DFT results

formula & functional & remark & ΔH$_{rxn}$ at 298 K [kJ mol⁻¹] \\
\hline
gas-phase reaction Hf(NHEt)(NMe2)3 → HfH(NMe2)3 + HN=CHMe & ωB97M(2)//PBE0-D3(BJ) & not checked against measurements & 181.7 \\
gas-phase reaction In(OiPr)3 + NH3 → In(NH2)(OiPr)2 + iPrOH & r2SCAN-D4//PBE0-D3(BJ) & not checked against measurements & 31.2 \\